{"compound": "LiTaO₃ (lithium tantalate)", "space_group": "R3c", "system": "LiNbO3-type structure, in biaxial tension in (0001), equal strains in the plane, free along its normal", "method": "HSE06 on r²SCAN geometries", "remark": "not checked against measurements; the structure may change to another form before the highest stress; the functionals may not fail in the same way; in r2SCAN an instability sets in before the peak", "ideal biaxial strength (estimated at r2SCAN's peak strain) [GPa]": 27.0}